Calculations on Ag₅Sc [No. 189] with r²SCAN yield a volume of 18 Å³ per atom.
With HSE06, we obtain for BiO₃Rb [No. 227] a theoretical least direct gap of 0.84 eV.
With BEEF-vdW, we obtain for Ge₃Y₄ [No. 220] (compare: mixture) a formation energy in BEEF-vdW of -0.872 eV per atom, a spread of the formation energy over BEEF-vdW's ensemble of 0.143 eV per atom, a spread of the energy above the mixture of its competing phases of 23 meV per atom and a share of the ensemble in which it lies below the mixture of its competing phases of 76 %.
Calculations on Al₈F₄₈NaRb₂Sc₇ [No. 166] with r²SCAN yield a formation energy of -3.9 eV per atom.
With HSE06, we obtain for Ge₃Mg₈O₁₆Si [No. 115] a theoretical band gap of 5.5 eV.
With r²SCAN, we obtain for Pt2Zn [P-3m1] a bulk modulus of 218 GPa.
With r²SCAN, we obtain for O₅PTa [No. 33] a formation energy of -2.8 eV per atom.
With r²SCAN+rVV10, we obtain for Cl₂Cs₂K₂PdTe₂ [No. 55] a bulk modulus of 24 GPa.
Calculations on MgPbSe₂ [No. 166] with the study of doping limits (r²SCAN+rVV10, against HSE06's band edges) yield a p-type doping limit above the valence-band top of -0.97 eV and a n-type doping limit below the conduction-band bottom of 0.37 eV.
With r²SCAN, we obtain for the (001) surface of BiSbO3 [Pna21] (remark: may be polar) a surface energy of 0.3 J/m².
Calculations on a nickel interstitial in MgO₆Ra₂W [No. 225] with the study of a defect (r²SCAN, against HSE06's band edges) yield a defect's formation energy in mid-gap, under the growth that favours it of 2.32 eV and a mid-gap cost of interstitial Ni from its element of 2.32 eV.
Calculations on Nd₈Ni₄O₁₇ [No. 141] with r²SCAN+U yield a volume of 13 Å³ per atom.
Calculations on As₂MgO₅ [No. 2] with r²SCAN, with faces that a learned potential relaxed and DFT didn't yield a formation energy of a 5 nm particle, from slabs that a learned potential relaxed and DFT didn't of -1.725 eV per atom.
With HSE06, we obtain for CsMo₂RbSb₃Se₃Tc₃W [No. 11] a theoretical band gap of 0.4 eV.
With r²SCAN+rVV10, we obtain for C₃₂Si₃₁Ti [No. 215] a density of 3.25 g/cm³, an energy above competing phases of 38 meV/atom and a cohesive energy of 6.57 eV/atom.
Calculations on Ba₃Ru₄Sn₁₃ [No. 223] with r²SCAN yield a shear modulus of 34 GPa and a Young's modulus of 89 GPa.
With r²SCAN+rVV10, we obtain for La₂SSb [No. 166] a shear modulus of 38 GPa and a Young's modulus of 97 GPa.
With r²SCAN, we obtain for HfI₂O [No. 71] a volume of 31 Å³ per atom.
Calculations on Hf₆N₈Ti [No. 225] with PBEsol yield a net magnetic moment of 0.0 μB per atom.
Calculations on the (0001) facet of BiO₁₉Ta₇ [No. 188] with the study of adsorption in HSE06+D4 (starting from r²SCAN's structures) yield an adsorption energy of OH by HSE06+D4 of 0.68 eV.
Calculations on the (111) surface of Y3ScO6 [Ia-3] with r²SCAN yield an adsorption energy of whole H2 in r2SCAN of -0.12 eV.
With a fit to the RPA's screening (on r²SCAN's bands), we obtain for F₄W [No. 71] an inverse range of the screening of 1.40 Å⁻¹.
Calculations on ordered MgSe₀.₇₅S₀.₂₅ [No. 65] with the study of doping limits (r²SCAN+rVV10, against HSE06's band edges) yield a p-type doping limit above the valence-band top of -0.06 eV, a n-type doping limit below the conduction-band bottom of -0.25 eV and a higher doping limit of -0.06 eV.
Calculations on Ba2MgPt2Zn [P-4m2] with r²SCAN yield a formation energy of -0.7 eV per atom.